Calculated properties

gallium arsenide, defect pair of a substitutional Be impurity at the Ga site and a vacant As site (BeGa–VAs), charge +2, atom: Be with 3 As at 2.21 Å, part of the defect
functional: DFT (r2SCAN)
QTAIM atomic charge of Be in the ground state: 1.55 e

amorphous Ga2O3, O atom (bonded to 3 Ga; 2.58 Å from the defect) at an O vacancy holding two H (charge 0; as two H on metals; the missing O was bonded to 3 Ga; nearest metals Ga at 1.6 Å, Ga at 2.0 Å, Ga at 2.1 Å, Ga at 3.0 Å and Ga at 3.6 Å)
functional: LAK on r2SCAN geometries
remark: such values missed their lab check; a learned potential made the glass
nuclear quadrupole coupling constant C_Q of ¹⁷O: 4.91 MHz

bare siloxane-terminated α-quartz SiO2(0001), reaction GaMe3 → GaMe2* + Me* (dissociative adsorption), 1.44 nm² cell
functional: transition-state theory on r2SCAN+rVV10
remark: this method missed its lab check on barriers; may be largely strain
base-10 logarithm of the forward reaction rate (s⁻¹ per vacant site) for the gaseous reactant at 1 Torr and 100 °C: -36.4
base-10 logarithm of the forward reaction rate (s⁻¹ per vacant site) for the gaseous reactant at 1 Torr and 200 °C: -29.0
base-10 logarithm of the forward reaction rate (s⁻¹ per vacant site) for the gaseous reactant at 1 Torr and 300 °C: -24.2
base-10 logarithm of the forward reaction rate (s⁻¹ per vacant site) for the gaseous reactant at 1 Torr and 400 °C: -20.8
log10 of the rate constant (s⁻¹) for reaction from the adsorbed state at 100 °C: -29.7
log10 of the rate constant (s⁻¹) for reaction from the adsorbed state at 200 °C: -21.2

polar orthorhombic (Pca21) ZrO2 with V on 3.12% of the cation sites and N on 1.56% of the anion sites, stress-free, one quasi-random Zr31VO63N cell, uniform polarization reversal through the tetragonal structure
functional: r2SCAN+rVV10
remark: this method missed its lab check; real films switch at far lower fields
intrinsic coercive field from the maximum slope of the switching path, forward: 9.2 MV/cm
intrinsic coercive field for backward switching, from the steepest slope of the energy path: 11.1 MV/cm

initially bare rutile TiO2(110), after replacing 1.7 O per nm² by S, reaction O(surface) + 1/2 S2(g) → S(surface) + 1/2 O2(g), 1.15 nm² cell
functional: HSE06//r2SCAN+rVV10
remark: not checked against measurements; sensitive to the slab's thickness
ΔE_r averaged over coverage from 0 to this value: 2.38 eV

β-Si3N4(0001) with 6.0 surface NH2 and 6.0 surface NH species per square nanometre, reaction N-SiH(NMe2)2* + NH2 → N-SiH(NH2)(NMe2)* + NMe2 (ligand's substitution by a radical; following N-H* + SiH(NMe2)3 → N-SiH(NMe2)2* + HNMe2; the grafted Si is bonded to one NH of the surface), 1.50 nm² cell
functional: r2SCAN+rVV10
Si-N bond length of the newly formed bond in the product: 1.71 Å

transfer of one chlorine atom from SiH3Cl* to the surface, leaving SiH3*, on CoSi(100) (Co/Si-terminated, 4.3 preadsorbed PF3/nm²), 1.17 nm² cell
functional: optB88-vdW//rev-vdW-DF2
remark: not checked against measurements; it may split as it lands
surface reaction energy ΔE, each adsorbate in its own cell: -0.08 eV

F-43m phase of BAs with Zn-for-B substitution at 3.12% of the B positions (doping level 1.1×10²¹ cm⁻³), periodic array of neutral dopants, at the undoped r2SCAN lattice, no spin-orbit coupling
functional: DFT (r2SCAN)
remark: not checked against measurements
VBM energy of the doped crystal relative to the pristine VBM, after alignment at the host cores: 0.241 eV
valence-band-edge spectral weight after doping: 85 %
percentage contribution of zinc to the valence band maximum (VBM): 5.4 %
ΔE_CBM (doped minus undoped, host cores aligned): 0.071 eV
band-unfolding weight of the CBM state: 96 %
CBM weight on Zn: 1.5 %

reaction Rh(EtCp)* → Rh* + (EtCp)* on Rh(100)
functional: optB88-vdW//rev-vdW-DF2
remark: the same calculation in rev-vdW-DF2 missed its lab check; DFT didn't follow the whole path
E_TS − E_IS, with the adsorbed reactant as initial state: 1.07 eV

the gas-phase protolysis Sn(CH3)2(OH)2 + H2O → Sn(CH3)(OH)3 + CH4
functional: transition-state theory with Eckart tunneling on ωB97M-V//ωB97X-D3(BJ)
remark: this method missed its lab check on rates
log10(k_∞/cm³ molecule⁻¹ s⁻¹) at 100 °C: -31.5
log10(k_∞/cm³ molecule⁻¹ s⁻¹) at 200 °C: -28.0
log10(k_∞/cm³ molecule⁻¹ s⁻¹) at 300 °C: -25.5
log10(k_∞/cm³ molecule⁻¹ s⁻¹) at 400 °C: -23.8

inward diffusion of P at the Si-terminated TaSi2(10-12) surface, 1.0 P atoms/nm², from its most stable site on the surface to that up to 2.15 Å deep
functional: BEEF-vdW on rescaled rev-vdW-DF2 geometries
remark: not checked against measurements
overall barrier height excluding zero-point energy: 4.44 eV

bare (111)-oriented Al, band of the rock of CH3 bonded to Si (mixed with the antisymmetric Si-C stretch of CH3 bonded to Si; the 2nd highest in wavenumber of 3 such; 2 modes per cell) at the reacting site before the step SiMe3* → SiMe2* + Me* (earlier: SiMe3(NMe2) dissociates at its bond to NMe2), 1.1 nm² cell
functional: DFT-PBEsol
remark: not checked against measurements
out-of-plane IR intensity per cell: 0.3 km/mol

Cu substituted at Sc sites of the Al3Sc(111)/wurtzite AlN(000-1) coincidence interface, N-terminated on the AlN side, most stable site, one solute atom per 1.16 nm², matched at 4:13 surface cells, rotated by 13.9°, AlN strained by 3.2% and 3.2%
functional: DFT (r2SCAN)
remark: an idealized interface, with no sites tried inside the AlN
distance from the Cu solute to the nearest N atom: 2.08 Å
distance from the Cu solute to the nearest Al atom: 2.44 Å
net Bader charge of the Cu solute: -0.66 e
Hirshfeld magnetic moment on the Cu solute atom: 0.00 Bohr magnetons
atomic volume of the Cu solute (Voronoi): 17.1 Å3

polar orthorhombic (Pca21) HfO2 with Sc on 6.25% of the cation sites and compensating vacancies on 1.56% of the O sites, (111) film at -2% biaxial strain, one quasi-random Hf30Sc2O63 cell, uniform polarization reversal with oxygen crossing the cation planes, through Pbcm
functional: HSE06 on r2SCAN+rVV10 geometries
computed band gap E_g (at the transition state): 4.61 eV

N on O's site in amorphous In-Ga oxide (In:Ga = 1:5), at an O site originally bonded to Ga at 1.84 Å, Ga at 1.91 Å, Ga at 1.95 Å, Fermi level at the conduction band minimum, against ½N2 and ½O2
functional: DFT (r2SCAN)
remark: a learned potential made the glass; not checked against measurements, and a related check on crystals missed; one site in one model
defect formation energy, q = +1: 5.77 eV
defect formation energy, q = -1: 3.39 eV

a-In-Ga-O (cation ratio In:Ga = 3:1), O atom (bonded to 3 In at 2.06 to 2.14 Å), defect-free, quenched sample 8
functional: DFT (r2SCAN)
remark: such values missed their lab check; a learned potential made the glass
nuclear quadrupole coupling constant C_Q of ¹⁷O: 4.75 MHz
η_Q: 0.26

bare InP(110), reaction H2S → SH* + H* (dissociative adsorption), 1.47 nm² cell
functional: r2SCAN+rVV10
d(H–P) at the TS (bond formed): 1.65 Å
d(S–In) at the TS (bond formed): 2.60 Å
d(H–S) at the TS (bond cleaved): 1.81 Å
lower limit of the transition-state imaginary frequency: 806 cm^-1

a-In-Zn-O (cation ratio In:Zn = 1:5), Zn atom (neighbours O at 1.91, 1.93 and 1.98 Å; H at 1.80 Å; nearest metal Zn at 2.75 Å; 1.8 Å from the defect) at an O vacancy holding two H (charge +2; as one H on metal and a hydroxyl; the missing O was bonded to 4 Zn; nearest metals Zn at 1.7 Å, Zn at 2.0 Å, Zn at 2.2 Å, Zn at 2.6 Å and In at 3.1 Å)
functional: DFT (r2SCAN)
remark: not checked against measurements; a learned potential made the glass; includes a lasting rearrangement of the glass; without the cell's charged background, about 0.2 eV higher per unit of positive charge; with the core hole its sign may differ
initial-state ΔBE(Zn 1s) vs. the Zn mean in the defect-free film: 0.59 eV
initial-state Zn 1s core-level binding energy shift relative to the same atom in the defect-free structure: 0.79 eV

nickel disilicide (Fm-3m), dissolved Li, rich limits set by the pure elements or spontaneous vacancies, ignoring other compounds
functional: DFT (r2SCAN)
remark: not checked against measurements
Ni-rich equilibrium activation enthalpy of interstitial diffusion, with its most stable site as the zero of energy: 4.56 eV
Si-rich equilibrium activation enthalpy of interstitial diffusion, with its most stable site as the zero of energy: 4.39 eV

4H-SiC (P63mc) with a substitutional Cd concentration of 3.0×10²¹/cm³ (6.25% of C lattice sites), periodic array of neutral dopants, site beside 4 Si (hexagonal), at the undoped r2SCAN lattice, site symmetry 3m, no spin-orbit coupling
functional: HSE06 on r2SCAN geometries
remark: not checked against measurements; the structure may be peculiar to so small a cell; another form is close in energy, and other methods may prefer it
VBM energy of the doped crystal relative to the pristine VBM, after alignment at the host cores: -0.274 eV
valence-band-edge spectral weight after doping: 72 %
percentage contribution of cadmium to the valence band maximum (VBM): 0.3 %

clean CoO(100) slab, reaction Co(acnac)2* + 2 H* (on O) → Co vacancy holding 2 H + Co(acnac)2(g) (acnac = 4-iminopent-2-en-2-olate) at a top Co atom (originally bonded to 5 O), 1.42 nm² cell
functional: RPBE//r2SCAN+rVV10
remark: not checked against measurements; a structure isn't fully relaxed; another spin state is close in energy
etch product desorption energy: -1.14 eV

a 4-atom Sn cluster on bare CoSi2(111), ending in a Si-Co-Si trilayer, unreacted with the surface
functional: RPBE
remark: the same calculation in r2SCAN+rVV10 missed its lab check
heaped or upright form energy, taken relative to the flat-lying form: 0.64 eV

GaAlAs2 (space group P-4m2) in which Si replaces 3.12% of the Ga atoms (3.4×10²⁰ cm⁻³), ordered alloy, periodic array of neutral dopants, at the undoped r2SCAN lattice, no spin-orbit coupling
functional: LAK on r2SCAN geometries
remark: not checked against measurements; the band is ill-defined at some k-points
doped-to-undoped band velocity ratio at the Fermi surface, corrected for supercell band folding: 0.98
spectral weight retained by the unfolded band at E_F: 81 %
Si character of the band at the Fermi surface: 7.7 %
pre-doping band weight on the replaced atom at E_F: 1.6 %

gas-phase dissociation GeCl3(OMe) → GeCl3 + OCH3
functional: CCSD(T)//ωB97X-D3(BJ)
remark: not checked against measurements
ΔE_diss(0 K): 3.82 eV

Ge(111) with 1 ML on-top H (one per top Ge) and 1.6 O/nm² adsorbed, removal of one surface atom as GeO(g), 1.25 nm² cell
functional: r2SCAN+rVV10
remark: not checked against measurements; an upper bound
removal energy at the easiest site found, with any ligands taken from the surface: 4.27 eV

a-Ga-Zn-O (cation ratio Ga:Zn = 1:1), O atom (neighbours Ga at 1.81 Å (which has 4 O), Ga at 1.84 Å (4 O), Zn at 2.11 Å (4 O); 3.52 Å from the defect) at an O vacancy (charge +2; the missing O was bonded to 2 Ga and 1 Zn; nearest metals Zn at 2.5 Å, Ga at 2.9 Å, Ga at 2.9 Å, Zn at 2.9 Å and Ga at 3.1 Å)
functional: DFT (r2SCAN)
remark: not checked against measurements; a learned potential made the glass; includes a lasting rearrangement of the glass; without the cell's charged background, about 0.2 eV higher per unit of positive charge; with the core hole its sign may differ
initial-state ΔBE(O 1s) vs. the O mean in the defect-free film: -0.49 eV
initial-state O 1s core-level binding energy shift relative to the same atom in the defect-free structure: -0.98 eV

hydrogenated a-SiC containing 42 atom % H (Si40C44H60 supercell), reaction Si-CH3 + HBr → Si-Br + CH4 of one molecule with one Si-CH3 bond, at one 1.89 Å bond picked as typical, with the attacked Si bonded to 3 C and 1 Si, and the leaving C to 3 H and 1 Si at angles of 107°, 107° and 119° to the bond
functional: PBE0-D3(BJ) on r2SCAN+rVV10 geometries
remark: the glass is a bond-switching model
computed band gap at Γ of the host cell before the molecule is added: 4.67 eV
computed HOMO–LUMO gap of the reactant-complex cell at Γ: 4.67 eV
computed Γ-point band gap of the product supercell: 4.46 eV

amorphous oxide with a metal composition of In:Ga:Zn = 1:3:6, O atom (bonded to 2 Ga and 1 Zn; 3.09 Å from the defect) at an O vacancy holding one H (charge -1; as H on metal; the missing O was bonded to 2 Ga and 1 Zn; nearest metals Ga at 1.7 Å, Zn at 1.9 Å, Ga at 2.5 Å, Zn at 3.2 Å and Ga at 3.3 Å)
functional: DFT (r2SCAN)
remark: such values missed their lab check; a learned potential made the glass; it may ionize in a larger cell; metals trap two of the electrons, and in HSE06 such forms are almost never as stable as charge +1
nuclear quadrupole coupling constant C_Q of ¹⁷O: -4.57 MHz
η_Q: 0.74

4H-SiC (P63mc), P on C's site next to interstitial C, on the hexagonal site of C, net spin 0 μB at charge +1 and 1 μB at charge 0
functional: hybrid DFT (HSE06)
remark: may be a broken-symmetry spin state; it has rearranged away from the named sites; the carrier moves to other atoms on the way, and a lower barrier may exist; such barriers missed their lab check, and real ones can be far lower
height of the crossing point above the initial-state minimum in the configuration coordinate diagram, hole capture at q = 0: 1.15 eV
E_b (Marcus), hole capture, q = 0: 0.42 eV

pristine TiN (100) facet, C atom (in C4H10AlO; bonded to H, O and 2 C) of the adsorbed product of the step AlMe2(OiPr) → AlMe(OiPr)* + Me*, coverage 0.86 per nm²
functional: r2SCAN ΔSCF on r2SCAN+rVV10 geometries
remark: not checked against measurements; the program warned about the relaxation's electronic state; the product may have lower forms
initial-state part of the C 1s shift (relative to C bonded to H, O and 2 C in gaseous AlMe2(OiPr), after adding the adsorbate-free surface's work function): 0.28 eV

aqueous silicon oxynitride etch step in which water breaks the Si-O bond of the model cluster SiF3-OSi(NH2)3 with the help of H3PO4, 3 further explicit waters, etchant at 1 mol/L, an alternative to the lowest path found, associative path
functional: ωB97M-V/C-PCM//B3LYP-D4
remark: this method missed its lab check; rough, as a constrained structure stands in for a saddle
free energy of activation ΔG_act (25 °C, max. rise from reactants or any prior minimum): 51.6 kJ/mol

reaction Ru(Me-amd)2(CO)2* + O* → Ru(CH3NC(CH3)NCH2)(Me-amd)(CO)2* + OH* on Ru(10-15) precovered with 5.9 O per nm², 1.69 nm² cell, Me-amd: N,N'-dimethylacetamidinate
functional: rev-vdW-DF2
remark: this method missed its lab check on clean surfaces' barriers; the layer rearranges into a higher form than its reference, and a lower one may exist; the search may have missed a lower arrangement of the layer; it binds differently on the clean surface; the clean surface's cell may differ in width
transition-state destabilization relative to the clean surface, both energies referenced to the gas (positive = less stable): 2.41 eV